Simulation summary

According to r2SCAN+U, Li2Mg3MnO6 in C2/m has a mean electron effective mass of 1.60 electron masses. At the r2SCAN meta-GGA level, Tl2Pt(CN)4 in P21/c shows a mean electron effective mass of 0.76 electron masses. At the r2SCAN+rVV10 level, C2H24Co2N22O8 in P-1 shows a mean electron effective mass of 38.00 electron masses. According to r2SCAN+U, Ni2GeF8 in C2/m has a mean electron effective mass of 5.80 electron masses. According to r2SCAN+rVV10, K3LiSe2 in Ibam has a mean electron effective mass of 0.33 electron masses. At the r2SCAN+U level, CrV2(PO4)3 in C2/c shows a mean electron effective mass of 20.00 electron masses. According to r2SCAN meta-GGA, TaNbO2N2 in C2/m has a mean electron effective mass of 1.20 electron masses. According to r2SCAN+rVV10, Tl3PmSe3 in P21/m has a mean electron effective mass of 0.33 electron masses. At the r2SCAN+U level, YMgFe2O6 in P1 shows a mean electron effective mass of 1.20 electron masses. At the r2SCAN+U level, Y3UO7 in Cmcm shows a mean electron effective mass of 4.20 electron masses. At the r2SCAN+rVV10 level, Na2LaYTe4 in P2/m shows a mean electron effective mass of 0.54 electron masses. At the r2SCAN+rVV10 level, NaAg2SnCl8 in P2/m shows a mean electron effective mass of 4.90 electron masses.